First-principles data

MgAg₂SbS₄ [I-4]; r2SCAN+rVV10; mean atoms-in-molecules (AIM) basin volume for Ag 22.3 Å3; mean atoms-in-molecules (AIM) basin volume for Mg 6.4 Å3; mean atoms-in-molecules (AIM) basin volume for Sb 23.1 Å3; mean atoms-in-molecules (AIM) basin volume for S 29.9 Å3
Fe₆MgGe₆ [P6/mmm]; r2SCAN; net magnetic moment μ 0.00 μB per atom
ZnCu₃Ca₂As₄ [P-4m2]; r2SCAN; average interband dielectric loss factor ε″ over the 800–2500 nm band 6.9
Ni₁₂VSc₃ [P4/mmm]; r2SCAN; mean atoms-in-molecules (AIM) basin volume for Sc 9.2 Å3; mean atoms-in-molecules (AIM) basin volume for V 9.2 Å3; mean atoms-in-molecules (AIM) basin volume for Ni 12.9 Å3